Pt₂Si in P-62m, no. 189, aluminum substitutional on platinum (Al_Pt) (11-fold site), Al doping level: 8.33% | GGA-PBEsol | density of states within about 0.4 eV of the Fermi energy: 0.216 states/eV per atom
Rh₃IrY₂Ge₄ in P-4m2, no. 115, neutral missing yttrium atom (v_Y), 30-atom simulation cell | LDA | density of states within about 0.4 eV of the Fermi energy: 0.463 states/eV per atom
WVN₂ in P3m1, no. 156, neutral missing tungsten atom (Va_W) (site 3 of 3), 48-atom simulation cell | mBEEF | density of states within about 0.4 eV of the Fermi energy: 0.357 states/eV per atom
VMoW₂Te₈ in Pmm2, no. 25, niobium substitutional on tungsten (Nb_W) (site 1 of 2), on 1 of 4 sublattice sites | r²SCAN | density of states within about 0.4 eV of the Fermi energy: 0.305 states/eV per atom | electron spin polarization in an energy window around EF: -23.96 % | M_tot per cell: 2.949 μ_B | largest local spin magnetic moment μ_spin: 1.422 μ_B